Formula	Space group	Case	Method	Al site moment, m(Al) [Bohr magnetons]
Co	Fm-3m, No. 225	aluminum as a solute on the (111) face, unreconstructed, with the B step (close-packed, with a triangular microfacet), on the vicinal (332) surface with terraces 11.3 Å wide, one Al per 7.3 Å of step, with Al attached to the step as an adatom	PBEsol	0.0